CAM-B3LYP gives Na2ThF6 [P321] a theoretical largest Eg near the Fermi energy of 12.42 eV and a theoretical E_LUMO − E_HOMO of 12.42 eV.

HSE12 gives Neᵢ⁰ in In₂CdGeO₆ [R3, rhombohedral] (40-site supercell) a theoretical largest Eg near the Fermi energy of 3.154 eV and a theoretical E_LUMO − E_HOMO of 3.154 eV.

r2SCAN+rVV10 gives VCa₂N₃ [Cmc2₁, orthorhombic] a theoretical largest Eg near the Fermi energy of 2.120 eV and a theoretical E_LUMO − E_HOMO of 2.120 eV.

HSE06 predicts that Cd(Ag) in VAg₃S₃Se [R3m, rhombohedral] (1/12 substitution) has a theoretical largest Eg near the Fermi energy of 1.406 eV, a theoretical E_LUMO − E_HOMO of 1.406 eV, a total magnetization of the cell of 1 Bohr magnetons and a maximum site-projected spin moment of 1.014 Bohr magnetons.

HSE06 predicts that Cd(Cu) in delafossite CuYO₂ [R-3m, rhombohedral] (1/7 substitution) has a theoretical largest Eg near the Fermi energy of 1.702 eV, a theoretical E_LUMO − E_HOMO of 0.646 eV, a total magnetization of the cell of 1 Bohr magnetons and a maximum site-projected spin moment of 0.218 Bohr magnetons. In experiments on undoped CuYO2 (phase not stated), the optical gap is 3.5 eV.

HSE06 predicts that CdCuCsSe₂ [Cmme, orthorhombic] has a theoretical largest Eg near the Fermi energy of 2.699 eV and a theoretical E_LUMO − E_HOMO of 2.699 eV.

HISS+SOC predicts that Se(Te) (site 1 of 2) in ZnCu₂SiSTe₃ [Cm, monoclinic] (1/12 substitution) has a theoretical largest Eg near the Fermi energy of 1.379 eV and a theoretical E_LUMO − E_HOMO of 1.379 eV.

r2SCAN+D3(BJ) gives Sr(K) in Ca₂KO₆I [R3, rhombohedral] (1/4 substitution) a theoretical largest Eg near the Fermi energy of 2.891 eV and a theoretical E_LUMO − E_HOMO of 0.000 eV.